the reaction [VO2F2]⁻ + H2O ⇌ [VO2F2(OH)]²⁻ + H⁺ in aqueous solution was studied in LC-ωPBE-D3(BJ)/SMD//B3LYP-D4 with no outer waters and a literature proton hydration energy (remark: the same calculation in ωB97M-V/SMD missed its lab check; the method's mean absolute error on like measurements is 4.1 log units), where its pKa value at 25 °C equals 19.0.
Adsorbed atomic Cl on the (111) surface of Ag (space group Fm-3m) (unreconstructed, with the B step (close-packed, with a triangular microfacet), on the vicinal (332) surface with terraces 13.2 Å wide, one Cl per 8.6 Å of step, with Cl at the step, bonded to 1 Ag of the step's edge) was studied in PBEsol (remark: not checked against measurements; on a coarse k-mesh; may be a saddle), where its relative energy ΔE with respect to the preferred site at the step equals 0.46 eV.
Within r²SCAN+rVV10, Y in place of Hf at the 180° domain wall on (010) in polar orthorhombic (Pca21) Hf0.5Zr0.5O2 (with the tetragonal pattern kept and the polar layers in register, cations ordered in planes that alternate along c, at -2% biaxial strain across the polar axis, charge -1, defect at (0, 0, 0) of the non-polar parent's cell, one defect per 53 Å² of wall, wall moving with oxygen staying in its cation tetrahedron) (remark: not checked against measurements; the periodic cell distorts the wall's potential step; a lower state, in which the wall leaves or distant rows reverse, isn't counted; corrected for a drift in the clean cell's energy; uncorrected for its images' field, which can attract the wall) is found to have a ΔE‡ of the domain-wall step through the defect, easier direction of 0.060 eV and a barrier to the wall stepping through the defect in the less favorable direction of 0.326 eV.
the complexation equilibrium [CrF4(H2O)2]⁻(aq) + F⁻(aq) ⇌ [CrF5(H2O)]²⁻(aq) + H2O was studied in ωB97M-V/C-PCM//B3LYP-D4 with no outer waters (remark: the same calculation in ωB97M-V/SMD missed its lab check), where its log10 of the complex formation constant at 25 °C equals 9.4.
the CH3OH/Rh(111) adsorption system was studied in optB88-vdW//rev-vdW-DF2 (remark: the same calculation in rev-vdW-DF2 missed its lab check), where its adsorption energy ΔE_ads (exothermic negative) equals -0.70 eV and its E_f [CH4(g)/H2O(g)/H2(g) reference] equals 0.45 eV.
Ag2CdMg (space group Fm-3m) (r2SCAN structure) was studied in LAK + Boltzmann transport with a constant relaxation time (remark: the same calculation in r2SCAN missed its lab check on Hall coefficients for a constant mean free path), where its low-field Hall coefficient R_0 at T = 295 K equals 0.143 ×10⁻¹⁰ m³/C.
Within transition-state theory on HSE06-D3(BJ)//r²SCAN+rVV10, tetrakis(dimethylamido)hafnium adsorbed on a full inhibitor layer of aniline (bound by aniline + OH* → C6H6N* + H2O; 2.7 per nm²), less one molecule per cell, on amorphous TiO2 with 4.1 OH per nm² (1.46 nm² cell) (remark: not checked against measurements; one patch of a glass that a learned potential made; with estimated vibrations) is found to have an Arrhenius activation energy of molecular desorption at 250 °C of 2.22 eV, a log10 of the molecular desorption rate constant in s⁻¹ at 150 °C of -3.5, a log10 of the molecular desorption rate constant in s⁻¹ at 250 °C of 1.6 and a log10 of the molecular desorption rate constant in s⁻¹ at 350 °C of 5.0.
A complex of substitutional carbon on the aluminum site and substitutional fluorine on the oxygen site in alpha-Al2O3 (charge +2, C1 symmetry, local vibrational mode: the 3rd highest of 3, mostly of atoms other than the defect's C and F) was studied in HSE06 at r²SCAN's lattice (remark: its lab check passed, but had no case like this), where its harmonic vibrational frequency equals 1074 1/cm.
CH2NH(ads) → CH2(ads) + NH(ads) on mixed-terminated (Ni/Si) NiSi(111) was studied in RPBE//rev-vdW-DF2, where its activation energy (E_a) relative to the adsorbed reactant state equals 1.14 eV and its saddle-point energy with respect to the gaseous reactant equals -0.56 eV.
the aqueous-phase oxidation of Si(SiH3)3-SiH3 (a model cluster for silicon) by HO2⁻ at the Si-Si bond (3 further explicit waters, etchant at 1 mol/L, multistep oxidation) was studied in ωB97M-V/SMD//B3LYP-D4 (remark: this method missed its lab check; the change with temperature is unreliable), where its overall free-energy barrier ΔG‡ (80 °C, largest climb from the reactants or any earlier minimum) equals 47.5 kJ/mol and its log₁₀(k_TST/s⁻¹) per bond (80 °C, [etchant] = 1 M) equals 5.8.
Within B2GP-PLYP-D3(BJ)//ωB97X-D3(BJ), the appearance of Cl⁺ from gaseous MoF2Cl2 under electron impact (co-products: MoF2Cl + 2 e⁻) (remark: not checked against measurements) is found to have a 0 K thermochemical threshold energy of 16.25 eV.
Within LAK on r²SCAN geometries, an O atom (bonded to 3 In; 2.65 Å from the defect) at interstitial H (charge -1; as a hydroxyl; nearest metals In at 2.6 Å, In at 2.6 Å, In at 3.2 Å, Ga at 3.2 Å and In at 3.3 Å) in amorphous In-Ga-O with In:Ga = 3:1 (remark: such values missed their lab check; a learned potential made the glass; it may ionize in a larger cell; metals trap two of the electrons, and in HSE06 such forms are almost never as stable as charge +1) is found to have an oxygen-17 quadrupolar coupling C_Q of 2.64 MHz.
Within ωB97M-V//ωB97X-D3(BJ), the gas-phase dissociation ZrCl4(NCMe)⁺ → ZrCl4 + MeCN⁺ (NCMe: acetonitrile) (remark: not checked against measurements) is found to have a 0 K dissociation energy of 2.94 eV.
Pca2₁ Hf0.5Zr0.5O2 with 6.25% Y on cation sites, compensated by vacancies on 1.56% of O sites ((001) film at 0% biaxial strain, one quasi-random Hf15Zr15Y2O63 cell, single domain, axis 1 the long one and 3 along the polarization as counted from fluorite) was studied in r2SCAN (remark: not checked against measurements), where its piezoelectric tensor component e33 equals -1.25 C/m2, its piezoelectric tensor component e31 equals -1.53 C/m2, its piezoelectric tensor component e32 equals -1.54 C/m2, its piezoelectric tensor component e15 equals -0.24 C/m2 and its piezoelectric tensor component e24 equals 0.64 C/m2.
the intermediate in the aqueous cleavage of the Ge-H bond of GeH(GeH3)2-H (a cluster model of germanium) by NH3 (3 further explicit waters, etchant at 1 mol/L, direct path with no adduct; at this point: with the bond broken and a new group on the center) was studied in B3LYP-D4/C-PCM, where its d(Ge–H) for the bond to the leaving group equals 3.833 Å, its Ge–N distance to the incoming group equals 1.972 Å and its angle between the newly formed bond and the leaving-group bond equals 39 °.
Within DD-PBE0 on HSE06 geometries, a complex of tin at a substitutional site and interstitial hydrogen in diamond cubic Si (charge 0, spin 1/2, about C3v symmetry, nucleus: Si with 4 Si at 2.35 to 2.36 Å, 3.95 Å from the atom with the most spin, mean of 3 alike) (remark: this charge is never the stable one; sensitive to the k-mesh) is found to have a Voronoi spin population of the atom of 0.024 electrons.
Within B3LYP-D4/C-PCM, the first transition state in the aqueous oxidation of the Si-Si bond of Si(SiH3)(OH)2-SiH3 (a cluster model of silicon) by H2O2 with F⁻ (3 further explicit waters, etchant at 1 mol/L, its parts already together, multistep oxidation; at this point: Si-O forms and H transfer) is found to have a Si–Si distance to the leaving group of 2.366 Å, an imag. freq. (abs. value) of 105 1/cm, a forming Si–O bond distance of 2.058 Å and a ∠(forming bond, bond to LG) of 85 °.
A C atom (in C2H3O2; bonded to 2 O and C) of reacted acetic acid (split into C2H3O2 (on Y) and H (on O)) on pristine bixbyite-type Y2O3(111) (coverage 0.52 per nm²) was studied in PBEsol ΔSCF on r²SCAN+rVV10 geometries (remark: not checked against measurements; other products may be lower; less sure, as electrons probably drifted into a level that the hole pulls down), where its C 1s binding energy shift relative to C bonded to 2 O and C in gas-phase AcOH equals -1.79 eV.
The reaction PH3(g) + Cl* → PH2* + HCl(g) (exchange with a surface group; the two bonds swap partners) at a surface Ge atom next to Si on Cl-covered Si(001)-2×1 (2.36 nm² cell) was studied in RPBE//r²SCAN+rVV10 (remark: not checked against measurements), where its activation barrier relative to the adsorbed state equals 1.42 eV, its energy of the transition state above the separated reactants equals 1.48 eV and its reverse activation energy from an intermediate equals 0.20 eV.
An O atom (bonded to 2 In and 2 Zn; 3.38 Å from the defect) at interstitial H (charge +1; as a hydroxyl; nearest metals Ga at 2.4 Å, Zn at 2.5 Å, Zn at 2.6 Å, Zn at 3.1 Å and Ga at 3.2 Å) in amorphous In-Ga-Zn-O (In:Ga:Zn = 5:1:3) was studied in r2SCAN (remark: such values missed their lab check; a learned potential made the glass; includes a lasting rearrangement of the glass), where its oxygen-17 quadrupolar coupling C_Q equals 2.64 MHz and its asymmetry parameter η of the electric field gradient tensor equals 0.45.
Within HSE06, a complex of substitutional fluorine on the oxygen site and a vacant oxygen site in monoclinic HfO2 (space group P21/c) (on the O site with 4 Hf neighbours at a mean 2.20 Å and the O site with 3 Hf neighbours at a mean 2.08 Å, net spin 0 μB at charge +1 and 1 μB at charge 0) (remark: such values missed their lab check) is found to have an E(q = +1, R_eq of q = 0) − E(q = +1, R_eq of q = +1) of 0.85 eV, a Huang–Rhys factor in charge state +1, starting from the geometry of charge state 0 of 24, an accepting-mode phonon energy ħΩ for charge state +1, along the +1/0 configuration coordinate of 28 meV, an E(q = 0, R_eq of q = +1) − E(q = 0, R_eq of q = 0) of 0.76 eV, a Huang–Rhys factor in charge state 0, starting from the geometry of charge state +1 of 21 and an accepting-mode phonon energy ħΩ for charge state 0, along the +1/0 configuration coordinate of 28 meV.
Within DD-PBE0, N on O's site in amorphous In-Ga-Zn oxide (In:Ga:Zn = 1:1:4) (at an O site originally bonded to Ga at 1.84 Å, Zn at 1.99 Å, In at 2.18 Å, Zn at 2.25 Å) (remark: a learned potential made the glass; not checked against measurements, and a related check on crystals missed; a single hole may be bound too weakly; one site in one model) is found to have a donor ionization energy (+/0) of 1.71 eV, a transition level ε(0/-) measured down from the CBM of 1.38 eV, a transition level ε(+/0) measured from the VBM of 1.53 eV and an acceptor ionization energy (0/-) of 1.86 eV.
the reaction cyclo[CCHCHCHCH]* → CHCHCHCCH* on Si-terminated NiSi2(111) was studied in RPBE//rev-vdW-DF2, where its activation energy (E_a) relative to the adsorbed reactant state equals 2.00 eV.
the gas-phase oxidative addition Pt(CH2CHCH2)2 + HI → PtH(CH2CHCH2)2I was studied in ωB97M-V//ωB97X-D3(BJ) (remark: this method missed its lab check on transition metals' reaction enthalpies; a species has a lower, rearranged form), where its ΔH_rxn at 298 K equals -24.2 kJ/mol, its reaction free energy ΔG at 100 °C and 1 bar equals 28.6 kJ/mol, its reaction free energy ΔG at 200 °C and 1 bar equals 43.1 kJ/mol, its reaction free energy ΔG at 300 °C and 1 bar equals 57.6 kJ/mol and its reaction free energy ΔG at 400 °C and 1 bar equals 72.0 kJ/mol.
An In atom (bonded to 3 C, and to O of the surface) of intact adsorbed InMe3 on a-SiO2 (4.1 OH/nm²) (coverage 0.69 per nm²) was studied in HSE06 ΔSCF on r²SCAN+rVV10 geometries (remark: not checked against measurements; one small patch, and a learned potential made the glass; the surface is metastable, as it has a lower form), where its binding-energy shift ΔE_B of the In 3d5/2 peak from In with 3 C neighbours in trimethylindium vapour equals -0.81 eV.
Substitutional sulfur on the oxygen site in wurtzite BeO (space group P63mc) (neutral, 1e20 defects/cm³, 300 K, relaxation-time approximation) was studied in r²SCAN + T-matrix and Boltzmann transport (remark: this method missed its lab check), where its phonon frequency f_50 at 50% of the accumulated κ_ph equals 8.7 THz and its cutoff phonon mean free path for 50% accumulation of κ_lat equals 60 nm.
Within r²SCAN+rVV10, an adsorbed gold cluster of 4 atoms on clean ZrN(100) (unreacted with the surface) (remark: this method missed its lab check; the program warned about an electronic state) is found to have an energy of the heaped or upright form less the flat-lying form of 0.99 eV.
the Cl dopant at the O site of amorphous In-Zn-O with cation ratio In:Zn = 1:3 (at an O site originally bonded to Zn at 2.02 Å, In at 2.11 Å, In at 2.11 Å, In at 2.45 Å) was studied in HISS (remark: a learned potential made the glass; not checked against measurements; one site in one model), where its reaction energy E_r for occupying the vacant O site from ½Cl2 (charge state going from 0 to +1, electron chemical potential at the CBM, negative if downhill) equals -1.60 eV and its reaction energy E_r for occupying the vacant O site from ½Cl2 (charge state going from +2 to +1, electron chemical potential at the CBM, negative if downhill) equals -1.15 eV.
the aqueous-phase scission of the Si-O linkage by HF in the Si(CH3)(OH)2-OH cluster representing a low-κ SiCOH dielectric (3 further explicit waters, etchant at 1 mol/L, associative path) was studied in r²SCAN-D4/SMD//B3LYP-D4 (remark: this method missed its lab check; the change with temperature is unreliable), where its log₁₀(k_TST/s⁻¹) per bond (80 °C, [etchant] = 1 M) equals 1.5.
Within HSE06 on r²SCAN geometries, an H atom (of a hydroxyl; nearest O at 0.979 and 1.80 Å; its O has In at 2.17 Å (which has 6 O), In at 2.29 Å (7 O), In at 2.31 Å (5 O)) at interstitial H (charge -1; as a hydroxyl; nearest metals In at 2.4 Å, Ga at 2.5 Å, In at 2.5 Å, In at 2.7 Å and Ga at 3.0 Å) in amorphous In-Ga-O with In:Ga = 1:1 (remark: such values missed their lab check, which had only other elements; a learned potential made the glass; metals trap two of the electrons, and in HSE06 such forms are almost never as stable as charge +1; includes a lasting rearrangement of the glass) is found to have a C_Q (e²qQ/h) of ²H of 0.250 MHz and an asymmetry parameter η of the electric field gradient tensor of 0.08.
Within dielectric-dependent r²SCAN hybrid on r²SCAN geometries, the non-dissociated screw dislocation in AlSb (space group F-43m) (Burgers vector 1/2⟨110⟩, line along ⟨110⟩, core structure: shuffle set, in the middle of a six-membered ring, dipole array with cores 21 Å apart) (remark: not checked against measurements) is found to have a dislocation line energy (core + elastic) of 0.709 eV/Å.
dissociation of adsorbed SiHI into SiI* and H* on Si-terminated TaSi2(10-12) was studied in optB88-vdW//rev-vdW-DF2 (remark: not checked against measurements), where its ΔE_r (each adsorbed species calculated separately) equals -0.29 eV.